Computed values

rhombohedral Co<sub>3</sub>Ni<sub>2</sub> (space group R-3m) | N12 (remark: doubtful: it includes the strain energy of another functional's geometry) | E<sub>form</sub>: 0.01 eV atom⁻¹
tetragonal Ag<sub>2</sub>BiF<sub>8</sub>Sb (space group I4/mmm) | WC | E<sub>form</sub>: -1.92 eV atom⁻¹
In2S3 (space group P21/m) | WC (remark: doubtful: it includes the strain energy of another functional's geometry) | E<sub>form</sub>: -0.57 eV atom⁻¹; vs experiment: In2S3 (I41/amd): formation enthalpy -0.7375 eV/atom (298 K)
SrCa2Ga9 (space group R-3m) | DFT (LDA) | E<sub>form</sub>: -0.43 eV atom⁻¹
tetragonal H<sub>4</sub>K<sub>2</sub>Mg (space group I4/mmm) | DFT-r2SCAN | E<sub>form</sub>: -0.35 eV atom⁻¹
tetragonal Ga<sub>2</sub>HfZr (space group I-4m2) | DFT-HSE06 (remark: doubtful: it includes the strain energy of another functional's geometry) | E<sub>form</sub>: -0.66 eV atom⁻¹
orthorhombic InN<sub>2</sub>Sc<sub>3</sub>Ti<sub>2</sub>Zn<sub>2</sub> (space group Fmmm) | DFT-PBEsol | E<sub>form</sub>: -0.76 eV atom⁻¹
Heusler AlCu<sub>2</sub>Ti | DFT-PBEsol | E<sub>form</sub>: -0.33 eV atom⁻¹
orthorhombic PbSnTe<sub>8</sub>Zn<sub>4</sub> (space group Amm2) | DFT-r2SCAN | E<sub>form</sub>: -0.36 eV atom⁻¹
orthorhombic Cd<sub>4</sub>OS<sub>3</sub> (space group Pmn2<sub>1</sub>) | SevenNet-l3i5+D3(BJ) (machine-learned potential) | E<sub>form</sub>: -0.75 eV atom⁻¹
trigonal BaBi<sub>2</sub>O<sub>6</sub> (space group P-31m) | MACE-MPA-0 (machine-learned potential) | E<sub>form</sub>: -1.53 eV atom⁻¹
trigonal HfMn<sub>8</sub>Ti<sub>2</sub>Zn (space group P3m1) | PET-OMat-S (machine-learned potential) | E<sub>form</sub>: -0.22 eV atom⁻¹
hexagonal O<sub>4</sub>SiSn (space group P6<sub>3</sub>) | SevenNet-0 (machine-learned potential) | E<sub>form</sub>: -2.08 eV atom⁻¹
tetragonal AgBa<sub>2</sub>O<sub>6</sub>Sb (space group I4/m) | DFT-r2SCAN | E<sub>form</sub>: -1.90 eV atom⁻¹
triclinic Cu<sub>4</sub>InPd<sub>7</sub> (space group P-1) | DFT-r2SCAN | E<sub>form</sub>: -0.20 eV atom⁻¹
orthorhombic SrZn<sub>3</sub> (space group Pmmn) | DFT-HSE06 (remark: doubtful: it includes the strain energy of another functional's geometry) | E<sub>form</sub>: -0.18 eV atom⁻¹
LuTaO4 (space group C2/m) | MS1 (remark: doubtful: it includes the strain energy of another functional's geometry) | E<sub>form</sub>: -3.27 eV atom⁻¹
hexagonal MoSiTi (space group P-62m) | DFT-r2SCAN | E<sub>form</sub>: -0.61 eV atom⁻¹
triclinic O<sub>16</sub>TiV<sub>7</sub> (space group P1) | BEEF-vdW (remark: doubtful: it includes the strain energy of another functional's geometry) | E<sub>form</sub>: -2.43 eV atom⁻¹
orthorhombic AlAs<sub>2</sub>In<sub>3</sub>Sb<sub>2</sub> (space group Amm2) | DFT-PBEsol | E<sub>form</sub>: -0.13 eV atom⁻¹
rhombohedral NbP<sub>3</sub>Ta<sub>2</sub> (space group R32) | DFT-PBEsol | E<sub>form</sub>: -1.05 eV atom⁻¹
tetragonal Ag<sub>2</sub>GeMgO<sub>4</sub> (space group I-4) | SevenNet-0 (machine-learned potential) | E<sub>form</sub>: -1.37 eV atom⁻¹
monoclinic CoFe<sub>3</sub>Ni<sub>6</sub> (space group P2<sub>1</sub>/m) | r2SCAN+rVV10 (remark: doubtful: it includes the strain energy of another functional's geometry) | E<sub>form</sub>: -0.08 eV atom⁻¹
orthorhombic MoS<sub>3</sub>SeTa (space group Pmc2<sub>1</sub>) | HSE06+D3(BJ) (remark: doubtful: it includes the strain energy of another functional's geometry) | E<sub>form</sub>: -1.07 eV atom⁻¹